Calculated properties

formula  space group  functional  calculated least direct gap [eV]
K$_{2}$PdBr$_{6}$ (potassium hexabromopalladate(IV))  I4/m  hybrid DFT (HSE06)  1.64